K<sub>4</sub>ZrS<sub>4</sub> (P-1, No. 2) by r2SCAN+rVV10 => effective mass of electrons 1.10 m_0
ZnC4N2H4I2 (P21/m) by r2SCAN => r2SCAN band gap without spin-orbit coupling 1.94 eV